DFT results

Sc2Ti3Si4 in Pnma, double counting: fixed, bands: r2scan, kelvin: 600 by r²SCAN+DMFT at 600 K with a fixed double counting, paramagnetic → paramagnet's gap by DMFT 0.0 eV, mass enhancement by DMFT 1.10, electronic heat capacity coefficient γ by DMFT, per formula unit 20.0 mJ/(mol K²), paramagnet's largest lasting local moment along one axis by DMFT 0.20 μB, largest instantaneous local moment along one axis by DMFT 1.63 μB
SrB$_4$S$_7$ in Pmn2$_1$ by HSE06 hybrid DFT → net magnetic moment 0.00 μB per atom
MnCo$_3$Ga$_4$ in P4/mmm by r2SCAN meta-GGA → volume 12.2 Å³ per atom
AgTe$_2$ in Pa-3 by r²SCAN+rVV10 → shear modulus 17 GPa, Young's modulus 46 GPa
MnFe$_4$Ga(01-2) surface in P-1 by r2SCAN meta-GGA → work function 3.96 eV
Sb2TeSe2 in R-3m by r²SCAN+rVV10 → formation energy -0.19 eV per atom
Pb$_3$SnTe$_4$ in R-3m by r²SCAN+rVV10 → density 7.73 g/cm³, energy above competing phases 3 meV/atom, cohesive energy 3.28 eV/atom
CaY$_3$Rh$_8$ in R3m by r2SCAN meta-GGA → bulk modulus 159 GPa
CaZnSi in P63/mmc by r2SCAN meta-GGA → volume 21.0 Å³ per atom
ReNi(201) surface in P4/mmm by r2SCAN meta-GGA → work function 5.00 eV
Y$_2$CSe in R-3m by r2SCAN meta-GGA → formation energy -1.41 eV per atom
Fe$_{13}$Si$_2$ in P-1 by r2SCAN meta-GGA → formation energy -0.12 eV per atom